r2SCAN+rVV10 gives a film of Fdd2 Sr3As4(110) on I-42d MgGeP2(001) a work of interfacial separation of 1.19 J/m2, a shortest distance across the interface of 2.29 Å and an interfacial dipole of -1.80 eV. r2SCAN+rVV10 gives a film of Pnma LaLuO3(100) on P-4m2 AlInAs2(112) [zincblende (110)] a work of interfacial separation of 1.65 J/m2, a shortest distance across the interface of 1.77 Å and an interfacial dipole of -1.41 eV. r2SCAN+rVV10 gives I41/amd WB(001) on Pmn21 Cu3AsS4(110) (remark: this method failed a lab check: work of separation) a work of interfacial separation of 1.61 J/m2. r2SCAN+rVV10 predicts that P-4m2 CdZnTe2(100) [zincblende (110)] on F-43m AlAs(110) has a work of interfacial separation of 0.52 J/m2, a shortest distance across the interface of 2.44 Å and an interfacial dipole of 0.08 eV. r2SCAN+rVV10 gives a film of Im-3m Cr(100) on Fm-3m YSb(100) a work of interfacial separation of 1.75 J/m2, a shortest distance across the interface of 2.68 Å and a ΔΦ (Cr relative to YSb) of -0.30 eV. r2SCAN+rVV10 gives Fm-3m Cu(111) on P63/mmc WSe2(0001) (remark: this method failed a lab check: work of separation) a work of interfacial separation of 0.80 J/m2. r2SCAN+rVV10 gives R-3m RbHoS2(0001) on P-3m1 SrMg2Bi2(0001) a work of interfacial separation of 0.17 J/m2, a shortest distance across the interface of 3.68 Å and an interfacial dipole of -0.82 eV. r2SCAN+rVV10 predicts that a film of P-421m BaS3(101) on R-3m KTbS2(0001) has a work of interfacial separation of 0.59 J/m2, a shortest distance across the interface of 3.01 Å and an interfacial dipole of 3.02 eV. r2SCAN+rVV10 predicts that the NiAl(110)–rock salt-type CaO(001) interface (remark: this method failed a lab check: a work of adhesion's change between two substrates) has a work of separation (WoS) of 1.00 J/m2, a work of adhesion (lesser of the work of separation and twice the metal surface energy) of 1.00 J/m2 and a contact angle of 120 degrees. r2SCAN+rVV10 gives a film of Immm Na2PtO2(001) on Pnma Ca2Si(100) a work of interfacial separation of 1.37 J/m2, a shortest distance across the interface of 2.20 Å and an interfacial dipole of -1.31 eV. r2SCAN+rVV10 gives the Pb(001)–rhombohedral MoB2-type MoB2(01−12) interface a work of separation (WoS) of 1.93 J/m2, a work of adhesion (lesser of the work of separation and twice the metal surface energy) of 0.93 J/m2, a contact angle of 0 degrees and an interlayer distance at the interface of 2.03 Å. r2SCAN+rVV10 gives a film of R-3 ZnPdF6(01-12) on R-3 CaMgC2O6(10-11) a work of interfacial separation of 0.68 J/m2, a shortest distance across the interface of 1.96 Å and an interfacial dipole of 1.59 eV. r2SCAN+rVV10 predicts that a film of P6/mmm TaB2(0001) on P-3m1 La2O2Se(0001) (remark: this method failed a lab check: work of separation) has a work of interfacial separation of 1.84 J/m2. r2SCAN+rVV10 predicts that Pm-3m ZrRh3(100) on Pnma SrRuO3(010) has a work of interfacial separation of 4.25 J/m2, a shortest distance across the interface of 1.96 Å and a ΔΦ (ZrRh3 relative to SrRuO3) of -0.22 eV. r2SCAN+rVV10 gives a film of R-3m RbSmO2(10-14) on F-43m BN(110) a work of interfacial separation of 1.52 J/m2, a shortest distance across the interface of 1.48 Å and an interfacial dipole of -4.24 eV. r2SCAN+rVV10 gives a film of Cmcm Pd3S(110) on R-3 TiNb3O6(10-11) (remark: this method failed a lab check: work of separation) a work of interfacial separation of 1.18 J/m2. r2SCAN+rVV10 predicts that the TiAl(101)–CrB-type NbB(111) interface has a work of separation (WoS) of 3.93 J/m2, a work of adhesion (lesser of the work of separation and twice the metal surface energy) of 3.93 J/m2, a contact angle of 23 degrees and an interlayer distance at the interface of 1.86 Å. r2SCAN+rVV10 predicts that a film of Im-3m K(100) on Cmcm Ta3N5(110) (remark: this method failed a lab check: work of separation) has a work of interfacial separation of 0.87 J/m2. r2SCAN+rVV10 gives a film of Pm-3m RuAl(100) on Pnma IrSi(101) a work of interfacial separation of 5.21 J/m2, a shortest distance across the interface of 2.23 Å and a ΔΦ (RuAl relative to IrSi) of -0.73 eV. r2SCAN+rVV10 gives a film of Pnma NiSi(111) on P63/mmc InGaO3(10-10) (remark: this method failed a lab check: work of separation) a work of interfacial separation of 1.85 J/m2. r2SCAN+rVV10 predicts that a film of R-3m CsICl2(11-20) on Cmce KO(110) has a work of interfacial separation of 0.57 J/m2, a shortest distance across the interface of 2.88 Å and an interfacial dipole of 1.27 eV. r2SCAN+rVV10 predicts that a film of Pm-3m NdZn(110) on Pm-3n Nb3Ge(110) has a work of interfacial separation of 3.02 J/m2, a shortest distance across the interface of 2.72 Å and a ΔΦ (NdZn relative to Nb3Ge) of -0.20 eV. r2SCAN+rVV10 predicts that a film of P63/mmc Tm(10-10) on Fd-3m YNi2(100) has a work of interfacial separation of 3.07 J/m2, a shortest distance across the interface of 2.40 Å and a ΔΦ (Tm relative to YNi2) of -0.42 eV. r2SCAN+rVV10 gives the Co(0001)–B-type pentoxide-type Ta2O5(111) interface (remark: this method failed a lab check: a work of adhesion's change between two substrates) a work of separation (WoS) of 1.23 J/m2, a work of adhesion (lesser of the work of separation and twice the metal surface energy) of 1.23 J/m2 and a contact angle of 121 degrees. r2SCAN+rVV10 gives a film of P42/nmc ZrO2(001) on I41/a HfGeO4(001) a work of interfacial separation of 2.92 J/m2, a shortest distance across the interface of 2.14 Å and an interfacial dipole of 0.33 eV. r2SCAN+rVV10 predicts that Fm-3m SrF2(110) on Ia-3 Ho2O3(110) has a work of interfacial separation of 1.07 J/m2, a shortest distance across the interface of 2.21 Å and an interfacial dipole of -0.42 eV. r2SCAN+rVV10 predicts that a film of P63/mmc Ru(0001) on R-3m Sr3P2O8(0001) (remark: this method failed a lab check: work of separation) has a work of interfacial separation of 0.63 J/m2. r2SCAN+rVV10 gives a film of Fm-3m La(100) on P21/m HfTe3(001) a work of interfacial separation of 1.82 J/m2, a shortest distance across the interface of 3.12 Å and a ΔΦ (La relative to HfTe3) of -2.14 eV. r2SCAN+rVV10 gives a film of F-43m YPtSb(100) on Cmc21 Si2N2O(010) a work of interfacial separation of 1.89 J/m2, a shortest distance across the interface of 2.09 Å and an interfacial dipole of -0.54 eV. r2SCAN+rVV10 predicts that I-42d AgInTe2(001) on I4/mmm Sr4P2O(001) has a work of interfacial separation of 1.25 J/m2, a shortest distance across the interface of 2.51 Å and an interfacial dipole of 1.99 eV. r2SCAN+rVV10 predicts that a film of Fd-3m MgAl2O4(110) on F-43m SiGe(110) has a work of interfacial separation of 1.44 J/m2, a shortest distance across the interface of 1.75 Å and an interfacial dipole of -1.71 eV. r2SCAN+rVV10 gives the Cu3Au(111)–caesium chloride-type RuSi(110) interface a work of separation (WoS) of 3.03 J/m2, a work of adhesion (lesser of the work of separation and twice the metal surface energy) of 3.03 J/m2, a contact angle of 31 degrees and an interlayer distance at the interface of 2.12 Å.